Simulation summary

## a-GeS$_2$, reaction S-S + CH3OH → S-OCH3 + H-S of one molecule with one S-S bond, at one 2.06 Å bond picked for a low transition state, with the attacked S bonded to 1 S and 1 Ge, and the leaving S to 1 S and 1 Ge at an angle of 93° to the bond, in the product
r²SCAN+rVV10 results
remark: a learned potential made the glass
distance from the attacked S to the leaving S: 3.40 Å
distance from the attacked S to the molecule's O: 1.66 Å
distance from the molecule's O to the transferred H: 4.66 Å
distance from the leaving S to the transferred H: 1.35 Å